aminated m-HfO2(001) (3.8 μ-NH2 and 3.8 μ-OH per nm²), reaction Mo(CO)6 → MoC6O6* (in which its C bonds to the surface's O), 1.06 nm² cell, gas at 10 Pa; transition-state theory on optB88-vdW//r2SCAN+rVV10 (remark: r2SCAN+rVV10 missed its lab check on sticking probabilities; the slab has a lower form; with estimated vibrations); log10 of the rate constant of the reaction from the adsorbed state in s⁻¹ (250 °C) 5.7
TiN(111) covered by a complete O layer continuing the N sublattice, with H on one third of the O atoms, reaction C5H13O2Si* + H2 → C5H14O2Si + H* at a full inhibitor layer of trimethoxy(propyl)silane (bound by Si(nPr)(OMe)3 + H* → SiC5H13O2* + CH4O; 1.8 per nm²), 1.62 nm² cell; RPBE//r2SCAN+rVV10 (remark: r2SCAN+rVV10 missed its lab check on layers' densities and losses); reaction energy (from the separated reactants to the adsorbed products) 0.74 eV; reaction energy (from the separated reactants to the separated products) 0.12 eV; desorption energy of the gaseous product -0.62 eV
amorphous SiO2 film surface with an areal OH density of 4.1/nm², reaction [C4H9O3P]H* + Hf(MeCp)2Me(OMe) → [C4H9O3P]Hf(MeCp)2(OMe)* + CH4 (Hf(MeCp)2Me(OMe) = methoxo(methyl)bis(methylcyclopentadienyl)hafnium) at a full inhibitor layer of butylphosphonic acid (bound by BuPO3H2 + OH* → PC4H10O3* + H2O; 3.4 per nm²), 1.45 nm² cell, gas at 10 Pa; transition-state theory on rev-vdW-DF2//r2SCAN+rVV10 (remark: not checked against measurements; from a constrained structure, not a true saddle; one patch of a glass that a learned potential made; the slab has a lower form; the top may be a constrained point on the way into the layer; with estimated vibrations); log10 of the rate constant of the reaction from the adsorbed state in s⁻¹ (250 °C) -2.9; log10 of the reaction probability per collision (250 °C) -14.6